First-principles data

Compound; System; Functional; Remark; Result
atomic N adsorbed on Si(111), with one OH on each top Si atom; adsorbate loading of 0.87 per nm²; RPBE-D3//r2SCAN+rVV10; "not checked against measurements; a self-trapped state could be lower; the gap nearly closes, so it's sensitive to the cell and method; an idealized termination; a bond of the surface opens"; "adsorption energy (negative if bound) -4.31 eV; adsorption energy referenced to half a gas-phase N2 molecule 0.75 eV"
the gas-phase silylation Cu(dmap)2 + SiH2Cl2 → Cu(SiHCl2)(dmap) + Hdmap; Hdmap: 1-dimethylamino-2-propanol, dmap: 1-dimethylamino-2-propoxide; ωB97M-V//ωB97X-D3(BJ); -; "Eckart tunneling correction factor for the highest transition state at 100 °C 1; Eckart tunneling correction factor for the highest transition state at 200 °C 1; Eckart tunneling correction factor for the highest transition state at 300 °C 1; Eckart tunneling correction factor for the highest transition state at 400 °C 1"
initially bare diamond(100), with symmetric dimers (2×1), after adsorbing 2.0 Cl per nm²; reaction HCl(g) → Cl(surface) + 1/2 H2(g), 1.01 nm² cell; RPBE//r2SCAN+rVV10; "r2SCAN+rVV10 missed its lab check on metals; r2SCAN+rVV10's magnetism here may be an artefact"; cumulative average reaction energy up to this coverage, starting from zero -0.78 eV
bond-breaking step NH3* → NH2* + hydrogen adatom on molybdenum (321) with a preadsorbed (CH3)3CN density of 3.0 nm⁻²; cell cross-section 1.67 nm^2; optB88-vdW//rev-vdW-DF2; "the same calculation in rev-vdW-DF2 missed its lab check on clean surfaces' barriers; the layer has a lower arrangement that the search missed; counts from the reactant's rearranged layer; the top may be too high, as its layer is in a higher form than the reactant's; the search may have missed a lower arrangement of the layer"; transition-state energy relative to the separately adsorbed products 2.18 eV